Calculated properties

With LDA, we obtain for Te substituting for S (site 3 of 5) in MgZn7S5Se3 (Cm) (1 in 10) (remark: doubtful: it includes the strain energy of another functional's geometry) a ΔE_sub of 1.33 eV.

Calculations on palladium at the platinum position (Pd_Pt) (5-fold site) in LaPt₂Ga (Pnma, no. 62) (1 out of 16) with BEEF-vdW (remark: doubtful: it includes the strain energy of another functional's geometry) yield a ΔE_sub of 0.34 eV.

Calculations on nitrogen at the oxygen position (N_O) (site 1 of 2) in Ca₂VO₃ (Immm, no. 71) (1 out of 24) with r2SCAN yield a ΔE_sub of 3.73 eV.

Calculations on Al substituting for Sn in ZrIrSn (P-62c) (1 in 12) with r2SCAN yield a ΔE_sub of -0.54 eV.

Calculations on germanium at the bismuth position (Ge_Bi) in Y₂BiO₂ (I4/mmm, no. 139) (1 out of 5) with r2SCAN yield a ΔE_sub of 1.19 eV.

Calculations on vanadium at the molybdenum position in a sheet of WMoS₄ (1 out of 6) with r2SCAN yield a ΔE_sub of 0.25 eV.

Calculations on Si substituting for Sn in Fe2TlSnO6 (R3) (1 in 4) with r2SCAN yield a ΔE_sub of -2.37 eV.

Calculations on arsenic at the selenium position (As_Se) (site 2 of 2) in Cd₃SSe₂ (P31m, no. 157) (1 out of 12) with PBEsol yield a ΔE_sub of 2.12 eV.

With MACE-MPA-0 (machine-learned potential), we obtain for oxygen at the nitrogen position (O_N) (site 3 of 3) in Hf₅NbN₆ (P6̄m2, no. 187) (1 out of 24) a ΔE_sub of -0.99 eV.

Calculations on Ag substituting for Au in purple plague (AuAl2) (Fm-3m) (1 in 8) with WC (remark: doubtful: it includes the strain energy of another functional's geometry) yield a ΔE_sub of 1.29 eV.

Calculations on Sn substituting for Mg in Mg3Y3PtPd2 (P31m) (1 in 9) with MS0 (remark: doubtful: it includes the strain energy of another functional's geometry) yield a ΔE_sub of -0.91 eV.

With PET-OMat-S (machine-learned potential), we obtain for gold at the cobalt position (Au_Co) in Co₂NiAg (I4/mmm, no. 139) (1 out of 18) a ΔE_sub of -0.18 eV.